Computed values

r²SCAN run on LaPtIn [Pnma, No. 62] finished: ρλ along the worst axis = 35.7 ×10⁻¹⁶ Ω m²
r²SCAN run on Pd3AgAu2 [Cmmm] finished: ρλ along the worst axis = 13.7 ×10⁻¹⁶ Ω m²
r²SCAN run on TiFe3Co4 [Pmmm, No. 47] finished: ρλ along the worst axis = 20.0 ×10⁻¹⁶ Ω m², transport spin polarization Pt = 51 %
r²SCAN run on Y2ScRu3 [Cmmm] finished: ρλ along the worst axis = 9.30 ×10⁻¹⁶ Ω m²
r²SCAN run on Ti4GeC2Sb [P-6m2] finished: ρλ along the worst axis = 25.2 ×10⁻¹⁶ Ω m²
r²SCAN+rVV10 run on Pd2IrTe6 [C2/m, No. 12] finished: ρλ along the worst axis = 69.9 ×10⁻¹⁶ Ω m²
r²SCAN run on Ti6CuGa5 [Cmmm, No. 65] finished: ρλ along the worst axis = 19.1 ×10⁻¹⁶ Ω m², transport spin polarization Pt = 6 %
r²SCAN+rVV10 run on SrAu2BiSb [P21/m] finished: ρλ along the worst axis = 103 ×10⁻¹⁶ Ω m²
r²SCAN run on Cr5Ir6Ga [Immm, No. 71] finished: ρλ along the worst axis = 24.6 ×10⁻¹⁶ Ω m²
r²SCAN run on LaMgCu2 [R-3m, No. 166] finished: ρλ along the worst axis = 25.0 ×10⁻¹⁶ Ω m²
r²SCAN run on LaMgGe2 [Pnma, No. 62] finished: ρλ along the worst axis = 53.0 ×10⁻¹⁶ Ω m²
r²SCAN run on EuCu2 [Imma] finished: ρλ along the worst axis = 20.5 ×10⁻¹⁶ Ω m², transport spin polarization Pt = -21 %